Relaxed structures from a DFT study of Bi on Mo's site in free-standing monolayer 2H-MoTe2

They can include metastable forms and reference structures, such as a clean host or a free molecule. Learned potentials proposed many of the starting structures, and made any amorphous part.

A slab (BiMo35Te72, charge -1, net moment 2 μB), relaxed in r2SCAN+rVV10:
108
Lattice="21.2375 0 0 -10.6187 18.3922 0 0 0 20" pbc="T T F"
Te -0.029 2.356 8.081
Te -8.591 17.191 8.075
Te 3.536 2.043 8.213
Te 7.085 2.046 8.211
Te 10.619 2.047 8.209
Te 14.159 2.04 8.209
Te 5.313 5.116 8.212
Te 8.852 5.113 8.203
Te 12.389 5.111 8.208
Te 15.927 5.116 8.21
Te -1.795 5.235 8.171
Te 1.788 5.185 8.203
Te -3.543 8.209 8.196
Te 0.005 8.218 8.202
Te 3.543 8.199 8.192
Te 7.081 8.177 8.208
Te 10.618 8.179 8.209
Te 14.157 8.177 8.205
Te -5.283 11.223 8.198
Te -1.759 11.248 8.197
Te 1.765 11.246 8.198
Te 5.291 11.224 8.198
Te 8.845 11.247 8.21
Te 12.392 11.241 8.209
Te -6.981 14.223 8.167
Te 6.995 14.242 8.161
Te -3.499 14.29 8.201
Te 0.002 14.3 8.199
Te 3.509 14.289 8.208
Te -5.236 17.35 8.205
Te 5.214 17.333 8.165
Te 8.643 17.252 8.162
Te -1.749 17.364 8.192
Te 1.746 17.365 8.197
Te 17.729 2.033 8.254
Te 10.622 14.347 8.259
Bi 0.189 0.106 10
Mo 5.31 3.067 10
Mo 8.854 3.075 10
Mo 12.389 3.065 10
Mo 15.922 3.072 10
Mo 1.819 3.168 10
Mo -1.779 3.265 10
Mo 7.088 6.135 10
Mo 10.618 6.133 10
Mo 14.157 6.138 10
Mo -3.551 6.19 10
Mo -0.014 6.191 10
Mo 3.555 6.187 10
Mo -5.306 9.199 10
Mo -1.771 9.223 10
Mo 1.78 9.218 10
Mo 5.302 9.197 10
Mo 8.846 9.201 10
Mo 12.392 9.197 10
Mo -7.038 12.227 10
Mo 3.526 12.247 10
Mo 7.04 12.24 10
Mo -3.517 12.251 10
Mo 0.002 12.263 10
Mo 10.621 12.257 10
Mo -8.673 15.222 10
Mo 8.686 15.211 10
Mo -5.264 15.284 10
Mo -1.748 15.327 10
Mo 1.749 15.326 10
Mo 5.274 15.306 10
Mo 6.901 18.322 10
Mo -6.969 18.387 10
Mo -3.484 18.382 10
Mo -0.004 18.388 10
Mo 3.498 18.373 10
Te 17.728 2.033 11.746
Te 10.622 14.347 11.741
Te 3.536 2.043 11.786
Te 7.085 2.046 11.789
Te 10.619 2.047 11.791
Te 14.159 2.04 11.79
Te 5.313 5.116 11.788
Te 8.852 5.113 11.797
Te 12.389 5.111 11.792
Te 15.927 5.117 11.79
Te -1.795 5.235 11.829
Te 1.788 5.186 11.797
Te -3.543 8.209 11.803
Te 0.005 8.218 11.797
Te 3.543 8.199 11.808
Te 7.081 8.177 11.792
Te 10.618 8.179 11.791
Te 14.157 8.177 11.794
Te -5.283 11.223 11.802
Te -1.759 11.248 11.803
Te 1.765 11.246 11.802
Te 5.291 11.224 11.802
Te 8.845 11.247 11.79
Te 12.392 11.241 11.791
Te -6.981 14.223 11.833
Te 6.995 14.242 11.839
Te -3.499 14.29 11.798
Te 0.002 14.3 11.801
Te 3.508 14.289 11.791
Te -5.236 17.35 11.794
Te 5.214 17.333 11.834
Te 8.643 17.252 11.838
Te -1.748 17.364 11.808
Te 1.746 17.365 11.802
Te -0.029 2.357 11.919
Te -8.59 17.191 11.925

A slab (BiMo35Te72, charge -1), relaxed in r2SCAN+rVV10:
108
Lattice="21.2375 0 0 -10.6187 18.3922 0 0 0 20" pbc="T T F"
Te 3.539 2.044 8.233
Te 7.091 2.044 8.216
Te 10.621 2.047 8.21
Te 14.151 2.044 8.215
Te 17.706 2.045 8.233
Te 0.003 2.352 8.173
Te 5.314 5.121 8.216
Te 8.853 5.113 8.208
Te 12.389 5.113 8.208
Te 15.928 5.121 8.215
Te -1.8 5.228 8.175
Te 1.803 5.227 8.177
Te -3.543 8.212 8.192
Te 0.002 8.214 8.214
Te 3.547 8.212 8.192
Te 7.082 8.177 8.21
Te 10.621 8.175 8.208
Te 14.16 8.177 8.209
Te -5.28 11.221 8.193
Te -1.759 11.248 8.198
Te 1.762 11.248 8.198
Te 5.284 11.221 8.192
Te 8.844 11.235 8.215
Te 12.398 11.236 8.215
Te -6.992 14.222 8.176
Te 6.997 14.222 8.175
Te -3.505 14.289 8.214
Te 0.002 14.297 8.198
Te 3.51 14.29 8.213
Te 10.623 14.313 8.233
Te -8.582 17.22 8.173
Te 8.588 17.22 8.175
Te -5.192 17.343 8.178
Te 5.195 17.343 8.174
Te -1.735 17.361 8.192
Te 1.739 17.361 8.192
Bi 0.005 0.005 9.998
Mo 5.317 3.071 10.002
Mo 8.858 3.072 10.003
Mo 12.384 3.071 10.002
Mo 15.925 3.071 10
Mo 1.83 3.247 10
Mo -1.821 3.251 9.999
Mo 7.088 6.138 10.002
Mo 10.621 6.134 10.002
Mo 14.155 6.138 10.002
Mo -3.547 6.203 10.001
Mo 0.001 6.175 10.001
Mo 3.551 6.204 10.002
Mo -5.3 9.203 10.002
Mo -1.778 9.224 10.002
Mo 1.782 9.224 10.001
Mo 5.303 9.203 10.002
Mo 8.851 9.192 10.002
Mo 12.392 9.191 10.002
Mo -7.022 12.222 10.002
Mo -3.521 12.243 10.002
Mo 3.525 12.243 10.001
Mo 7.025 12.222 10.001
Mo 0.002 12.264 10.002
Mo 10.621 12.258 10.001
Mo -8.716 15.192 10
Mo 8.723 15.19 9.999
Mo -5.272 15.308 10.001
Mo -1.741 15.326 10.002
Mo 1.745 15.326 10.001
Mo 5.277 15.31 10
Mo -6.894 18.355 10.001
Mo -3.472 18.368 10.002
Mo 0.002 18.386 10.002
Mo 3.477 18.368 10.001
Mo 6.896 18.353 9.999
Te 3.537 2.044 11.769
Te 7.091 2.044 11.788
Te 10.621 2.047 11.794
Te 14.152 2.044 11.787
Te 17.707 2.043 11.766
Te 0.002 2.351 11.825
Te 5.314 5.121 11.788
Te 8.853 5.113 11.797
Te 12.389 5.113 11.796
Te 15.928 5.12 11.788
Te -1.799 5.227 11.826
Te 1.803 5.226 11.825
Te -3.543 8.211 11.811
Te 0.002 8.214 11.789
Te 3.547 8.212 11.811
Te 7.082 8.177 11.794
Te 10.621 8.176 11.797
Te 14.16 8.177 11.795
Te -5.28 11.221 11.811
Te -1.758 11.248 11.806
Te 1.763 11.248 11.805
Te 5.284 11.221 11.811
Te 8.844 11.237 11.787
Te 12.397 11.236 11.788
Te -6.993 14.223 11.827
Te 6.998 14.223 11.825
Te -3.506 14.29 11.789
Te 0.003 14.297 11.805
Te 3.511 14.29 11.788
Te 10.622 14.315 11.766
Te -8.584 17.221 11.826
Te 8.589 17.221 11.82
Te -5.193 17.343 11.825
Te 5.197 17.343 11.825
Te -1.735 17.361 11.812
Te 1.741 17.361 11.811

A slab (BiMo35Te72, charge -1, net moment 4 μB), relaxed in r2SCAN+rVV10:
108
Lattice="21.2375 0 0 -10.6187 18.3922 0 0 0 20" pbc="T T F"
Te 0.004 2.339 8.116
Te -8.589 17.222 8.116
Te 8.6 17.224 8.117
Te 7.085 2.038 8.209
Te 10.624 2.047 8.203
Te 14.163 2.038 8.209
Te 5.31 5.113 8.209
Te 8.853 5.108 8.209
Te 12.396 5.108 8.209
Te 15.938 5.113 8.209
Te -1.78 5.24 8.157
Te 1.79 5.238 8.159
Te -3.54 8.204 8.198
Te 0.006 8.228 8.203
Te 3.551 8.203 8.198
Te 7.087 8.173 8.203
Te 10.624 8.177 8.209
Te 14.161 8.173 8.203
Te -5.282 11.22 8.198
Te -1.755 11.245 8.194
Te 1.766 11.245 8.194
Te 5.293 11.22 8.198
Te 8.849 11.242 8.209
Te 12.4 11.242 8.209
Te -6.968 14.227 8.157
Te 6.98 14.227 8.158
Te -3.488 14.279 8.203
Te 0.006 14.294 8.194
Te 3.499 14.279 8.203
Te -5.185 17.319 8.159
Te 5.195 17.319 8.158
Te -1.736 17.361 8.197
Te 1.747 17.362 8.198
Te 3.508 2.022 8.269
Te 17.741 2.022 8.27
Te 10.624 14.348 8.27
Bi 0.006 0.001 10.001
Mo 10.624 0.002 9.999
Mo 5.327 3.073 9.999
Mo 8.857 3.061 9.999
Mo 12.391 3.061 9.999
Mo 15.921 3.073 9.999
Mo -1.77 3.297 10
Mo 1.78 3.293 10
Mo 7.082 6.135 9.999
Mo 10.624 6.131 9.999
Mo 14.167 6.136 9.999
Mo -3.537 6.182 9.999
Mo 0.005 6.2 9.999
Mo 3.547 6.182 9.999
Mo -5.305 9.196 9.999
Mo -1.771 9.225 9.999
Mo 1.782 9.225 9.999
Mo 5.316 9.195 9.999
Mo 8.849 9.196 9.999
Mo 12.4 9.196 9.999
Mo -7.031 12.234 9.999
Mo -3.513 12.242 9.999
Mo 3.524 12.242 9.999
Mo 7.042 12.234 9.999
Mo 10.625 12.246 10
Mo 0.005 12.262 9.999
Mo -8.646 15.207 10
Mo 8.658 15.208 10
Mo -5.244 15.292 9.999
Mo -1.736 15.319 9.999
Mo 1.748 15.318 9.999
Mo 5.255 15.292 9.999
Mo -6.874 18.283 10
Mo 6.884 18.281 10
Mo -3.489 18.369 9.999
Mo 3.5 18.369 9.999
Te 3.508 2.023 11.731
Te 17.741 2.022 11.73
Te 10.624 14.348 11.73
Te 7.086 2.038 11.789
Te 10.624 2.047 11.795
Te 14.163 2.038 11.79
Te 5.31 5.113 11.79
Te 8.853 5.108 11.79
Te 12.396 5.108 11.79
Te 15.938 5.113 11.79
Te -1.78 5.24 11.842
Te 1.79 5.239 11.84
Te -3.54 8.204 11.801
Te 0.005 8.228 11.796
Te 3.551 8.204 11.801
Te 7.087 8.173 11.795
Te 10.624 8.177 11.79
Te 14.161 8.173 11.795
Te -5.281 11.22 11.801
Te -1.755 11.245 11.804
Te 1.766 11.245 11.804
Te 5.293 11.22 11.801
Te 8.849 11.242 11.79
Te 12.4 11.242 11.79
Te -6.968 14.226 11.842
Te 6.98 14.227 11.841
Te -3.488 14.279 11.796
Te 0.006 14.294 11.804
Te 3.499 14.279 11.796
Te -5.184 17.319 11.84
Te 5.195 17.319 11.841
Te -1.736 17.361 11.801
Te 1.747 17.362 11.8
Te 0.004 2.339 11.884
Te -8.588 17.222 11.884
Te 8.6 17.224 11.884

A slab (BiMo35Te72, charge -1, net moment 4 μB), relaxed in HSE06:
108
Lattice="21.0747 0 0 -10.5374 18.2512 0 0 0 20" pbc="T T F"
Te -0.001 2.332 8.119
Te -8.52 17.085 8.12
Te 8.52 17.086 8.122
Te 7.028 2.022 8.219
Te 10.537 2.031 8.213
Te 14.047 2.022 8.219
Te 5.265 5.075 8.219
Te 8.78 5.069 8.219
Te 12.295 5.069 8.219
Te 15.81 5.076 8.219
Te -1.772 5.205 8.164
Te 1.772 5.203 8.166
Te -3.519 8.143 8.207
Te 3.519 8.143 8.207
Te 7.027 8.11 8.213
Te 10.537 8.113 8.219
Te 14.047 8.11 8.213
Te 0 8.166 8.212
Te -5.245 11.133 8.208
Te 5.245 11.132 8.207
Te -1.747 11.159 8.204
Te 1.746 11.159 8.204
Te 8.774 11.154 8.218
Te 12.301 11.154 8.218
Te -6.916 14.114 8.163
Te 6.915 14.114 8.164
Te -3.465 14.168 8.212
Te 0 14.184 8.204
Te 3.465 14.168 8.212
Te -5.146 17.184 8.167
Te -1.727 17.227 8.207
Te 1.726 17.227 8.208
Te 5.144 17.183 8.165
Te 3.479 2.008 8.282
Te 17.597 2.008 8.284
Te 10.537 14.234 8.284
Bi 0.002 0.004 9.997
Mo 10.537 0.001 10.002
Mo 8.785 3.037 10.002
Mo 12.29 3.037 10.002
Mo 5.286 3.052 10.002
Mo 15.788 3.053 10.002
Mo -1.76 3.281 10.002
Mo 1.759 3.276 10.001
Mo -3.516 6.138 10.002
Mo 3.516 6.138 10.002
Mo 7.023 6.089 10.002
Mo 10.537 6.083 10.002
Mo 14.052 6.09 10.002
Mo -0.001 6.157 10.002
Mo -5.27 9.125 10.002
Mo 5.269 9.125 10.002
Mo 8.775 9.125 10.002
Mo 12.3 9.125 10.002
Mo -1.762 9.155 10.002
Mo 1.762 9.155 10.002
Mo -6.98 12.138 10.002
Mo -3.49 12.148 10.002
Mo 3.49 12.148 10.002
Mo 6.98 12.138 10.001
Mo 10.537 12.146 10.002
Mo 0 12.167 10.002
Mo -8.575 15.086 10.001
Mo 8.576 15.088 10.001
Mo -5.206 15.172 10.002
Mo -1.728 15.2 10.002
Mo 1.728 15.2 10.002
Mo 5.205 15.172 10.001
Mo -6.822 18.137 10.002
Mo 6.818 18.134 10.002
Mo -3.464 18.227 10.002
Mo 3.465 18.227 10.002
Te 3.478 2.008 11.722
Te 17.597 2.008 11.72
Te 10.537 14.235 11.719
Te 7.028 2.022 11.785
Te 10.537 2.031 11.791
Te 14.047 2.022 11.785
Te 5.265 5.076 11.785
Te 8.78 5.069 11.786
Te 12.295 5.069 11.785
Te 15.81 5.076 11.785
Te -1.772 5.205 11.839
Te 1.772 5.203 11.837
Te -3.519 8.143 11.796
Te 3.518 8.142 11.797
Te 7.027 8.11 11.791
Te 10.537 8.113 11.785
Te 14.047 8.11 11.791
Te 0 8.166 11.792
Te -5.245 11.133 11.796
Te 5.245 11.133 11.796
Te -1.747 11.159 11.8
Te 1.746 11.159 11.8
Te 8.774 11.154 11.785
Te 12.301 11.154 11.785
Te -6.916 14.114 11.84
Te 6.916 14.114 11.839
Te -3.465 14.168 11.792
Te 0 14.184 11.8
Te 3.465 14.168 11.792
Te -5.146 17.184 11.837
Te -1.727 17.227 11.797
Te 1.726 17.227 11.796
Te 5.145 17.183 11.839
Te -0.001 2.331 11.881
Te -8.521 17.085 11.88
Te 8.521 17.086 11.878

A slab (BiMo35Te72, charge -1), relaxed in HSE06:
108
Lattice="21.0747 0 0 -10.5374 18.2512 0 0 0 20" pbc="T T F"
Te -8.521 17.085 8.144
Te 8.52 17.083 8.147
Te 7.033 2.021 8.218
Te 10.537 2.027 8.215
Te 14.042 2.02 8.219
Te 0.001 2.338 8.168
Te 5.27 5.077 8.221
Te 8.782 5.068 8.214
Te 12.293 5.067 8.214
Te 15.805 5.077 8.221
Te -1.785 5.199 8.175
Te 1.785 5.199 8.176
Te -3.52 8.149 8.201
Te 3.52 8.149 8.201
Te 7.027 8.11 8.214
Te 10.537 8.107 8.213
Te 14.048 8.11 8.214
Te 0 8.158 8.216
Te -5.245 11.134 8.199
Te 5.244 11.134 8.2
Te 8.774 11.145 8.22
Te 12.3 11.145 8.219
Te -1.748 11.16 8.204
Te 1.747 11.16 8.203
Te -6.938 14.118 8.186
Te 6.937 14.117 8.186
Te -3.475 14.171 8.214
Te 0 14.185 8.204
Te 3.475 14.171 8.215
Te 10.536 14.202 8.247
Te -5.148 17.193 8.171
Te -1.724 17.224 8.2
Te 1.724 17.223 8.2
Te 5.146 17.193 8.17
Te 3.498 2.025 8.254
Te 17.577 2.024 8.255
Mo 5.284 3.045 10
Mo 8.786 3.04 10
Mo 12.289 3.04 10
Mo 15.791 3.045 10
Mo -1.791 3.249 10
Mo 1.791 3.248 10
Mo 0 6.142 10
Mo 7.03 6.088 10
Mo 10.538 6.081 10
Mo 14.045 6.088 10
Mo -3.521 6.153 10
Mo 3.521 6.153 10
Mo -5.267 9.132 10
Mo 5.267 9.132 10.001
Mo 8.781 9.117 10.001
Mo 12.294 9.118 10
Mo -1.765 9.154 10
Mo 1.765 9.154 10
Mo -6.976 12.126 10
Mo -3.496 12.147 10
Mo 3.496 12.146 10.001
Mo 6.975 12.126 10.001
Mo 0 12.168 10
Mo 10.538 12.155 10
Mo -8.649 15.083 10
Mo 8.648 15.084 10
Mo -5.219 15.18 10
Mo -1.731 15.202 10
Mo 1.731 15.202 10.001
Mo 5.219 15.18 10.001
Mo -6.821 18.178 10
Mo -3.451 18.223 10
Mo 0 18.242 10
Mo 3.45 18.223 10
Mo 6.82 18.176 10
Bi 10.54 18.218 10
Te 3.497 2.025 11.746
Te 17.578 2.024 11.746
Te 7.033 2.02 11.782
Te 10.537 2.027 11.786
Te 14.042 2.02 11.782
Te 0.001 2.338 11.832
Te 5.27 5.077 11.779
Te 8.782 5.067 11.786
Te 12.293 5.067 11.786
Te 15.805 5.077 11.78
Te -1.785 5.199 11.826
Te 1.785 5.199 11.825
Te -3.52 8.149 11.8
Te 3.52 8.149 11.8
Te 7.027 8.11 11.787
Te 10.537 8.106 11.787
Te 14.048 8.11 11.786
Te 0 8.158 11.785
Te -5.245 11.134 11.801
Te 5.244 11.134 11.802
Te 8.774 11.145 11.781
Te 12.3 11.145 11.781
Te -1.748 11.16 11.797
Te 1.747 11.16 11.798
Te -6.938 14.118 11.815
Te 6.937 14.117 11.815
Te -3.475 14.171 11.786
Te 0 14.185 11.797
Te 3.475 14.171 11.786
Te 10.536 14.202 11.754
Te -5.148 17.193 11.829
Te -1.725 17.224 11.8
Te 1.724 17.223 11.8
Te 5.147 17.193 11.831
Te -8.521 17.085 11.856
Te 8.521 17.084 11.854

A slab (BiMo35Te72, charge -2, net moment 1 μB), relaxed in r2SCAN+rVV10:
108
Lattice="21.2375 0 0 -10.6187 18.3922 0 0 0 20" pbc="T T F"
Te -0.038 2.364 8.042
Te -8.587 17.173 8.039
Te 3.508 2.024 8.234
Te 7.075 2.038 8.207
Te 10.618 2.04 8.205
Te 14.164 2.033 8.215
Te 5.304 5.105 8.208
Te 8.847 5.106 8.205
Te 12.392 5.105 8.208
Te 15.933 5.111 8.208
Te -1.789 5.232 8.169
Te 1.778 5.184 8.195
Te -3.54 8.204 8.195
Te 0.006 8.22 8.198
Te 3.541 8.192 8.197
Te 7.078 8.172 8.207
Te 10.619 8.176 8.209
Te 14.16 8.173 8.206
Te -5.283 11.22 8.195
Te -1.757 11.245 8.196
Te 1.767 11.245 8.197
Te 5.29 11.222 8.198
Te 8.844 11.245 8.216
Te 12.394 11.239 8.208
Te -6.981 14.223 8.166
Te 7.007 14.246 8.172
Te -3.496 14.284 8.197
Te 0.005 14.296 8.196
Te 3.516 14.289 8.212
Te -5.239 17.338 8.194
Te 5.226 17.334 8.172
Te 8.695 17.278 8.21
Te -1.752 17.359 8.194
Te 1.748 17.358 8.196
Te 17.73 2.023 8.261
Te 10.618 14.34 8.261
Bi 0.306 0.168 9.999
Mo 5.305 3.061 9.997
Mo 8.848 3.062 9.996
Mo 12.385 3.059 9.998
Mo 15.924 3.075 10.001
Mo 1.779 3.183 9.999
Mo -1.788 3.272 10.002
Mo 7.078 6.128 9.997
Mo 10.618 6.128 9.997
Mo 14.161 6.133 9.998
Mo -3.55 6.189 9.999
Mo -0.007 6.199 9.999
Mo 3.549 6.174 9.998
Mo -5.301 9.199 9.997
Mo -1.768 9.22 9.998
Mo 1.776 9.219 9.998
Mo 5.302 9.194 9.999
Mo 8.844 9.193 9.999
Mo 12.395 9.194 9.998
Mo -7.032 12.22 9.998
Mo -3.516 12.247 9.997
Mo 3.525 12.242 10
Mo 7.031 12.236 10.002
Mo 10.626 12.249 10.002
Mo 0.004 12.262 9.998
Mo -8.676 15.205 10.001
Mo 8.703 15.224 10.007
Mo -5.253 15.284 9.997
Mo -1.745 15.317 9.996
Mo 1.748 15.32 9.999
Mo 5.276 15.305 10.004
Mo -6.971 18.338 9.998
Mo 6.92 18.315 10.007
Mo -3.495 18.376 9.996
Mo -0.003 18.383 9.997
Mo 3.496 18.36 10.001
Te 17.729 2.028 11.747
Te 10.622 14.337 11.746
Te 3.509 2.024 11.762
Te 7.076 2.038 11.786
Te 10.617 2.04 11.788
Te 14.161 2.035 11.785
Te 5.305 5.105 11.787
Te 8.847 5.105 11.788
Te 12.391 5.105 11.787
Te 15.932 5.114 11.79
Te -1.789 5.235 11.831
Te 1.779 5.185 11.802
Te -3.54 8.205 11.8
Te 0.005 8.221 11.799
Te 3.54 8.191 11.8
Te 7.078 8.17 11.79
Te 10.619 8.174 11.787
Te 14.161 8.173 11.789
Te -5.281 11.22 11.799
Te -1.757 11.245 11.798
Te 1.765 11.244 11.801
Te 5.289 11.22 11.803
Te 8.844 11.242 11.787
Te 12.397 11.237 11.79
Te -6.978 14.223 11.831
Te 7.004 14.242 11.837
Te -3.495 14.284 11.796
Te 0.003 14.296 11.799
Te 3.512 14.287 11.79
Te -5.237 17.338 11.8
Te 5.22 17.334 11.836
Te 8.691 17.277 11.809
Te -1.753 17.359 11.798
Te 1.745 17.359 11.801
Te -0.036 2.364 11.959
Te -8.585 17.174 11.961

A slab (BiMo35Te72, charge -2, net moment 1 μB), relaxed in HSE06:
108
Lattice="21.0747 0 0 -10.5374 18.2512 0 0 0 20" pbc="T T F"
Te -0.036 2.356 8.043
Te -8.514 17.042 8.043
Te 3.486 2.012 8.241
Te 7.022 2.024 8.22
Te 10.534 2.026 8.218
Te 14.05 2.019 8.225
Te 1.763 5.148 8.21
Te 5.264 5.07 8.22
Te 8.779 5.069 8.216
Te 12.294 5.067 8.219
Te 15.808 5.077 8.217
Te -1.778 5.205 8.17
Te -3.515 8.146 8.205
Te 3.511 8.132 8.204
Te 7.022 8.11 8.218
Te 10.535 8.113 8.219
Te 14.05 8.112 8.219
Te 0.005 8.161 8.207
Te -5.24 11.134 8.205
Te 5.244 11.134 8.206
Te -1.745 11.16 8.208
Te 1.749 11.159 8.206
Te 8.773 11.159 8.224
Te 12.301 11.152 8.217
Te -6.918 14.109 8.171
Te 6.94 14.13 8.169
Te -3.467 14.175 8.207
Te 0.002 14.187 8.206
Te 3.48 14.177 8.219
Te 8.613 17.141 8.214
Te -5.196 17.205 8.21
Te -1.739 17.226 8.204
Te 1.727 17.226 8.206
Te 5.169 17.196 8.17
Te 17.593 2.011 8.271
Te 10.538 14.231 8.271
Bi 0.31 0.178 9.997
Mo 5.263 3.039 10.001
Mo 8.78 3.043 10.002
Mo 12.288 3.037 10.002
Mo 15.796 3.057 10.001
Mo 1.772 3.157 10
Mo -1.769 3.272 10
Mo -3.526 6.148 10.001
Mo 3.522 6.134 10.001
Mo 7.025 6.082 10.001
Mo 10.535 6.082 10.002
Mo 14.05 6.087 10.002
Mo -0.012 6.159 10.001
Mo -5.26 9.131 10.002
Mo 5.257 9.123 10.001
Mo 8.774 9.123 10.001
Mo 12.296 9.124 10.001
Mo -1.755 9.152 10.002
Mo 1.761 9.15 10.001
Mo -6.976 12.124 10.001
Mo 3.494 12.149 10.001
Mo 6.971 12.142 10.001
Mo -3.489 12.156 10.002
Mo 0.003 12.169 10.002
Mo 10.545 12.152 10.001
Mo -8.587 15.085 10
Mo 8.615 15.098 10.001
Mo -5.209 15.162 10.001
Mo -1.732 15.202 10.002
Mo 1.73 15.203 10.002
Mo 5.226 15.185 10.001
Mo -6.917 18.207 10
Mo -3.463 18.235 10.001
Mo -0.008 18.242 10.002
Mo 3.463 18.218 10.001
Mo 6.845 18.164 10.001
Te 17.593 2.012 11.731
Te 10.538 14.232 11.73
Te 3.486 2.012 11.76
Te 7.022 2.024 11.782
Te 10.534 2.026 11.785
Te 14.051 2.019 11.778
Te 1.763 5.147 11.791
Te 5.263 5.069 11.782
Te 8.779 5.069 11.787
Te 12.294 5.067 11.784
Te 15.808 5.077 11.786
Te -1.777 5.204 11.831
Te -3.515 8.146 11.798
Te 3.511 8.132 11.799
Te 7.022 8.11 11.785
Te 10.535 8.114 11.784
Te 14.05 8.112 11.785
Te 0.005 8.161 11.795
Te -5.24 11.135 11.798
Te 5.244 11.134 11.797
Te -1.745 11.16 11.796
Te 1.75 11.159 11.797
Te 8.774 11.16 11.778
Te 12.301 11.152 11.785
Te -6.919 14.11 11.831
Te 6.94 14.131 11.832
Te -3.468 14.175 11.795
Te 0.002 14.187 11.797
Te 3.48 14.177 11.784
Te 8.615 17.142 11.784
Te -5.197 17.205 11.791
Te -1.739 17.226 11.799
Te 1.727 17.226 11.797
Te 5.17 17.196 11.832
Te -0.036 2.355 11.956
Te -8.515 17.043 11.957

A slab (BiMo35Te72, charge +2, net moment 1 μB), relaxed in HSE06:
108
Lattice="21.0747 0 0 -10.5374 18.2512 0 0 0 20" pbc="T T F"
Te 1.787 5.185 8.149
Te 6.942 14.113 8.15
Te 3.523 2.037 8.223
Te 7.044 2.027 8.214
Te 10.538 2.036 8.201
Te 14.033 2.028 8.218
Te 17.552 2.035 8.223
Te 0 2.357 8.199
Te 5.277 5.084 8.217
Te 8.785 5.073 8.212
Te 12.29 5.073 8.211
Te 15.798 5.087 8.217
Te -1.79 5.188 8.151
Te -3.523 8.141 8.201
Te 0.001 8.136 8.231
Te 3.526 8.138 8.204
Te 7.033 8.108 8.198
Te 10.537 8.109 8.212
Te 14.044 8.109 8.202
Te -5.248 11.13 8.203
Te 5.253 11.13 8.204
Te 8.774 11.141 8.218
Te 12.305 11.139 8.215
Te -1.746 11.158 8.2
Te 1.751 11.157 8.199
Te -6.941 14.109 8.155
Te -3.488 14.182 8.228
Te 0.001 14.186 8.2
Te 3.492 14.183 8.232
Te 10.536 14.181 8.222
Te -8.499 17.076 8.199
Te 8.495 17.074 8.199
Te -5.149 17.209 8.154
Te -1.723 17.233 8.203
Te 1.726 17.233 8.201
Te 5.15 17.209 8.152
Mo 10.54 0.014 10.001
Mo 5.287 3.048 10
Mo 8.793 3.04 10.001
Mo 12.281 3.043 10.001
Mo 15.794 3.051 10
Mo -1.848 3.255 9.999
Mo 1.852 3.254 9.998
Mo -3.506 6.129 10.001
Mo 0 6.077 10
Mo 3.502 6.122 10.001
Mo 7.029 6.099 10.001
Mo 10.538 6.085 10.002
Mo 14.044 6.096 10.001
Mo -1.771 9.147 10.001
Mo 1.773 9.147 10.001
Mo 5.285 9.117 10.002
Mo 8.771 9.116 10.002
Mo 12.301 9.118 10.002
Mo 15.797 9.119 10.001
Mo -6.984 12.149 10.001
Mo -3.499 12.145 10.001
Mo 3.502 12.143 10.002
Mo 0.004 12.166 10.002
Mo 6.987 12.159 10.001
Mo 10.542 12.151 10.001
Mo -8.647 15.028 9.999
Mo 8.648 15.021 9.999
Mo -5.265 15.209 10
Mo -1.73 15.21 10.001
Mo 1.73 15.213 10.002
Mo 5.275 15.213 10
Bi -10.534 18.249 9.992
Mo -6.799 18.226 9.998
Mo -3.474 18.227 10
Mo 3.477 18.223 10.001
Mo 6.794 18.226 9.999
Te 3.522 2.036 11.775
Te 7.043 2.027 11.787
Te 10.538 2.036 11.801
Te 14.033 2.028 11.784
Te 17.553 2.034 11.775
Te 0 2.352 11.795
Te 5.276 5.083 11.784
Te 8.784 5.073 11.79
Te 12.29 5.073 11.792
Te 15.799 5.086 11.785
Te -1.79 5.186 11.848
Te -3.523 8.141 11.801
Te 0.001 8.135 11.771
Te 3.526 8.138 11.799
Te 7.032 8.108 11.805
Te 10.537 8.109 11.791
Te 14.044 8.109 11.801
Te -5.248 11.13 11.8
Te 5.253 11.13 11.799
Te 8.774 11.142 11.784
Te 12.305 11.14 11.787
Te -1.747 11.158 11.803
Te 1.751 11.157 11.804
Te -6.942 14.11 11.845
Te -3.489 14.183 11.774
Te 0.001 14.186 11.803
Te 3.493 14.184 11.771
Te 10.536 14.183 11.777
Te -8.503 17.078 11.794
Te 8.5 17.077 11.795
Te -5.151 17.21 11.845
Te -1.724 17.233 11.799
Te 1.726 17.233 11.802
Te 5.152 17.209 11.849
Te 1.786 5.183 11.851
Te 6.943 14.115 11.851
